Computed values

| Compound | Symmetry | System | Functional | Remark | Effective mass of electrons [m_e] |
|---|---|---|---|---|---|
| GaVC2 | P63mc | - | RPBE | doubtful | 1.35 |
| BaMoS4 (barium molybdenum sulfide) | I4_1/a, #88 | -3% uniaxial strain along [001] | AM05 | doubtful: the result may have an error that comes from the set-up or the analysis | 1.19 |